## KCeZnTe3 in Cmcm
r2SCAN+rVV10 results
average electron effective mass: 17.00 mₑ

## Pb3Po2Br2 in C2/m
r2SCAN+rVV10 results
average electron effective mass: 0.22 mₑ

## barium metasilicate in P21/c
r²SCAN results
average electron effective mass: 0.45 mₑ

## BaSmCl5 in C2/c
r2SCAN+rVV10 results
average electron effective mass: 1.60 mₑ

## NpMoO4(OH)2 in P-1
r²SCAN results
average electron effective mass: 2.90 mₑ

## Rb2U2HfSe6 in C2/m
r2SCAN+rVV10 results
average electron effective mass: 0.66 mₑ

## Cs2VF4 in I4/mmm
r2SCAN+U results
average electron effective mass: 0.47 mₑ

## WO(PO4) in Fddd
r2SCAN+U results
average electron effective mass: 1.50 mₑ

## lanthanum tantalate in P2/c
r²SCAN results
average electron effective mass: 1.80 mₑ

## AcMn2SnO6 in P1
r2SCAN+U results
average electron effective mass: 6.60 mₑ

## Li3HfV2S6 in C2/m
r²SCAN results
average electron effective mass: 26.00 mₑ

## CoGaAlO4 in P4122
r2SCAN+U results
average electron effective mass: 0.40 mₑ

## Rb2HgNiF6 in Fm-3m
r2SCAN+U results
average electron effective mass: 0.55 mₑ

## KLi2CuF8 in P-1
r²SCAN results
average electron effective mass: 20.00 mₑ

## MgGe(SO4)3 in R3c
r²SCAN results
average electron effective mass: 0.46 mₑ

## InBO2 in P41
r²SCAN results
average electron effective mass: 0.98 mₑ

## Li2MgGeBr6 in R3
r2SCAN+rVV10 results
average electron effective mass: 1.40 mₑ

## NaBiSnS3 in P21/m
r2SCAN+rVV10 results
average electron effective mass: 0.40 mₑ

## NaAgCaBr4 in Imma
r2SCAN+rVV10 results
average electron effective mass: 0.34 mₑ

## Fr2CoO3 in Cmcm
r2SCAN+U results
average electron effective mass: 13.00 mₑ

## VSBr in P21/m
r2SCAN+rVV10 results
average electron effective mass: 4.10 mₑ

## PbUF6 in Cmme
r2SCAN+U results
average electron effective mass: 35.00 mₑ

## SrHfTeO6 in P-31c
r²SCAN results
average electron effective mass: 0.68 mₑ

## NdVO4 in I41/amd
r²SCAN results
average electron effective mass: 1.10 mₑ